ZnScGaO$_4$ (R3m, no. 160) | r²SCAN, Reuss's bound at 300 K | bulk modulus in the Reuss approximation at T = 300 K from the r2SCAN meta-GGA: 179.4 GPa
NiSeO$_4$ (nickel selenate) (Cmcm, no. 63), temperature: 300, mass of: Se, mass: 32.1 | Boltzmann equation in r²SCAN+U, with Se's mass set to 32.1 (remark: without scattering by spins) | b-axis κ$_L$ at 300 K (r2SCAN+U, phonon BTE, one element's mass altered): 9.96 W/(m·K) | c-axis lattice thermal conductivity at 300 K from the Boltzmann transport equation in r2SCAN+U with the atomic mass of one element modified: 9.22 W/(m·K)